Computed values

P2Se2S in C2, #5; r²SCAN, of the electrons alone; n: 2.649; birefringence: 0.760
Ba2Ca(BO3)2 in C2/m, #12; r²SCAN, of the electrons alone, at long wavelengths; n: 1.794; birefringence: 0.107
CaV2O6 in C2/m, #12; r²SCAN, of the electrons alone, at long wavelengths; n: 1.934; birefringence: 0.247
Sc2Cr3O12 in Pbcn, #60; r²SCAN, of the electrons alone, at long wavelengths; n: 1.904; birefringence: 0.047
KBaCoH6 in F-43m, #216; r²SCAN, of the electrons alone, at long wavelengths; n: 1.834; birefringence: 0.000
rhombohedral KAsF6 in R-3; r²SCAN, of the electrons alone, at long wavelengths; n: 1.361; birefringence: 0.000
Ba2SrSc2O6 in I4/mmm, #139; r²SCAN, of the electrons alone, at long wavelengths; n: 1.988; birefringence: 0.019
LuAc2GaO6 in Fm-3m, #225; r²SCAN, of the electrons alone, at long wavelengths; n: 2.130; birefringence: 0.000